Simulation summary

| Formula | Space group | Method | Remark | Magnetization M [Bohr magnetons per atom] |
|---|---|---|---|---|
| hexagonal YTb3N2 | P63/mmc | DFT (r2SCAN) | 4f moments left out | 0.0 |